Relaxed structures from a DFT study of the etch step (*N)3Si(NH2) + HF(g) + HF(g) → (*N)3SiF + HF(g) + NH3(g) (HF replacing NH2, with a second HF as the proton's relay) on β-Si3N4(10-10) with 4.5 NH2 and 4.5 NH per nm²

They can include metastable forms, forms that only their symmetry keeps from distorting, and reference structures, such as a clean host or a free molecule. Many lattices were held, and may come from another functional. Learned potentials proposed many of the starting structures, and made any amorphous part.

A slab (2 F, 32 H, 54 N and 36 Si atoms), relaxed in r2SCAN+rVV10 with the first 48 atoms held:
124
Lattice="11.5584 0 0 -1.5723 11.451 0 0 0 25" pbc="T T F"
H 10.957 0.417 6
H 8.768 2.325 6
H 6.58 4.234 6
H 4.391 6.142 6
H 2.203 8.051 6
H 0.014 9.96 6
H 4.838 0.961 7.159
H 2.649 2.869 7.159
H 0.461 4.778 7.159
H 9.831 6.686 7.159
H 7.642 8.595 7.159
H 5.454 10.504 7.159
Si 10.872 0.317 7.477
Si 8.683 2.225 7.477
Si 6.495 4.134 7.477
Si 4.306 6.042 7.477
Si 2.118 7.951 7.477
Si -0.071 9.859 7.477
N 5.232 0.477 7.955
N 9.247 0.663 7.975
N 3.044 2.386 7.955
N 7.058 2.571 7.975
N 0.855 4.294 7.955
N 4.87 4.48 7.975
N 10.225 6.203 7.955
N 2.681 6.388 7.975
N 8.037 8.111 7.955
N 0.493 8.297 7.975
N 5.848 10.02 7.955
N 9.863 10.205 7.975
N 0.355 1.511 8.179
N 9.725 3.42 8.179
N 7.536 5.328 8.179
N 5.348 7.237 8.179
N 3.159 9.145 8.179
N 0.971 11.054 8.179
Si 1.998 1.187 8.629
Si -0.191 3.095 8.629
Si 9.18 5.003 8.629
Si 6.991 6.912 8.629
Si 4.803 8.82 8.629
Si 2.614 10.729 8.629
Si 6.138 1.516 8.997
Si 3.95 3.425 8.997
Si 1.761 5.333 8.997
Si -0.427 7.242 8.997
Si 8.943 9.15 8.997
Si 6.754 11.059 8.997
N 7.252 0.602 9.944
N 5.062 2.502 9.939
N 2.874 4.411 9.939
N 0.688 6.319 9.94
N 10.053 8.235 9.943
N 7.875 10.149 9.948
N 2.126 1.285 10.363
N -0.081 3.177 10.355
N 9.283 5.078 10.357
N 7.116 6.998 10.362
N 4.933 8.91 10.361
N 2.741 10.819 10.361
Si 3.267 0.388 11.31
Si 1.067 2.293 11.317
Si 10.423 4.175 11.311
Si 8.238 6.082 11.318
Si 6.061 7.999 11.315
Si 3.883 9.921 11.309
Si 7.391 0.756 11.668
Si 5.208 2.663 11.658
Si 3.007 4.561 11.662
Si 0.82 6.445 11.663
Si 10.183 8.371 11.661
Si 8.005 10.293 11.673
N 9.029 0.422 12.135
N 6.845 2.34 12.131
N 4.658 4.246 12.09
N 2.47 6.15 12.129
N 0.276 8.048 12.085
N 9.65 9.956 12.162
N 4.186 1.445 12.28
N 1.973 3.362 12.283
N -0.233 5.259 12.27
N 9.146 7.169 12.3
N 6.969 9.079 12.302
N 4.791 10.986 12.299
N 0.174 1.252 12.388
N 9.541 3.155 12.402
N 7.352 5.073 12.421
N 5.175 6.98 12.409
N 2.985 8.884 12.387
N 0.805 10.795 12.4
Si 1.344 9.202 12.738
Si 5.704 5.382 12.848
Si -0.841 11.135 12.844
Si 10.097 1.576 12.861
Si 7.91 3.486 12.875
Si 3.532 7.297 12.861
H 4.348 1.154 13.234
H 9.418 6.801 13.204
H 7.307 8.645 13.153
H 5.122 10.562 13.156
H 1.774 3.432 13.277
H -0.277 5.208 13.282
N 5.534 5.021 14.53
N 1.1 8.901 14.53
N 10.042 1.278 14.563
N 7.857 3.208 14.579
N 3.364 7.199 14.571
N -0.826 10.911 14.578
H 0.781 7.897 14.686
H 4.587 4.84 14.842
F 0.303 6.399 14.838
H 0.341 9.553 14.843
H 9.119 1.481 14.94
H 2.897 6.369 14.929
H 1.3 0.188 15.027
H 6.956 3.474 14.968
F 1.848 4.699 15.025
H 1.118 5.464 14.969
H 9.793 11.005 14.96
H 10.712 1.826 15.095
H 8.583 3.693 15.097
H 4.2 7.379 15.109
H 1.96 8.994 15.067
H 6.006 5.608 15.207

A slab (2 F, 32 H, 54 N and 36 Si atoms), relaxed in r2SCAN+rVV10 with the first 48 atoms held:
124
Lattice="11.5584 0 0 -1.5723 11.451 0 0 0 25" pbc="T T F"
H 10.957 0.417 6
H 8.768 2.325 6
H 6.58 4.234 6
H 4.391 6.142 6
H 2.203 8.051 6
H 0.014 9.96 6
H 4.838 0.961 7.159
H 2.649 2.869 7.159
H 0.461 4.778 7.159
H 9.831 6.686 7.159
H 7.642 8.595 7.159
H 5.454 10.504 7.159
Si 10.872 0.317 7.477
Si 8.683 2.225 7.477
Si 6.495 4.134 7.477
Si 4.306 6.042 7.477
Si 2.118 7.951 7.477
Si -0.071 9.859 7.477
N 5.232 0.477 7.955
N 9.247 0.663 7.975
N 3.044 2.386 7.955
N 7.058 2.571 7.975
N 0.855 4.294 7.955
N 4.87 4.48 7.975
N 10.225 6.203 7.955
N 2.681 6.388 7.975
N 8.037 8.111 7.955
N 0.493 8.297 7.975
N 5.848 10.02 7.955
N 9.863 10.205 7.975
N 0.355 1.511 8.179
N 9.725 3.42 8.179
N 7.536 5.328 8.179
N 5.348 7.237 8.179
N 3.159 9.145 8.179
N 0.971 11.054 8.179
Si 1.998 1.187 8.629
Si -0.191 3.095 8.629
Si 9.18 5.003 8.629
Si 6.991 6.912 8.629
Si 4.803 8.82 8.629
Si 2.614 10.729 8.629
Si 6.138 1.516 8.997
Si 3.95 3.425 8.997
Si 1.761 5.333 8.997
Si -0.427 7.242 8.997
Si 8.943 9.15 8.997
Si 6.754 11.059 8.997
N 7.252 0.602 9.946
N 5.064 2.51 9.946
N 2.874 4.411 9.939
N 0.685 6.319 9.941
N 10.055 8.235 9.95
N 7.873 10.147 9.949
N 2.129 1.278 10.358
N -0.066 3.187 10.352
N 9.288 5.081 10.35
N 7.109 6.995 10.359
N 4.929 8.905 10.361
N 2.743 10.814 10.363
Si 3.263 0.381 11.305
Si 1.062 2.282 11.304
Si 10.419 4.171 11.305
Si 8.234 6.075 11.312
Si 6.049 7.985 11.316
Si 3.877 9.908 11.31
Si 7.383 0.745 11.673
Si 5.198 2.657 11.673
Si 3.012 4.554 11.66
Si 0.808 6.431 11.665
Si 10.166 8.346 11.677
Si 7.993 10.278 11.677
N 9.018 0.405 12.145
N 4.647 4.237 12.134
N 2.457 6.134 12.106
N 0.262 8.026 12.125
N 6.829 2.317 12.15
N 9.634 9.936 12.168
N 4.173 1.43 12.306
N 1.987 3.338 12.274
N -0.233 5.241 12.273
N 9.13 7.149 12.307
N 6.949 9.069 12.308
N 4.775 10.975 12.315
N 0.167 1.239 12.366
N 9.528 3.136 12.366
N 7.341 5.046 12.377
N 5.154 6.968 12.403
N 2.976 8.867 12.388
N 0.788 10.779 12.371
Si 1.336 9.197 12.735
Si 3.513 7.268 12.849
Si -0.855 11.122 12.82
Si 10.091 1.571 12.851
Si 7.907 3.478 12.864
Si 5.72 5.384 12.866
H 4.557 0.974 13.125
H 5.194 10.495 13.104
H 2.091 3.095 13.249
H 9.343 6.787 13.237
H 7.296 8.627 13.152
H -0.356 5.183 13.277
N 3.33 6.988 14.528
N 1.122 9.013 14.541
N 10.051 1.304 14.558
N 7.882 3.227 14.569
N 5.669 5.12 14.57
N -0.843 10.921 14.56
H 0.864 8.008 14.811
H 0.307 9.641 14.793
H 9.138 1.572 14.928
F 9.9 5.828 14.922
H 2.438 6.649 14.884
H 9.772 11 14.938
H 1.262 0.215 15.004
H 6.961 3.398 14.964
H 8.544 3.836 15.048
H 4.777 5.383 14.976
H 10.736 1.863 15.06
H 6.414 5.57 15.09
H -0.694 6.172 15.067
F 0.532 6.575 15.123
H 1.944 9.288 15.072
H 3.867 7.488 15.222
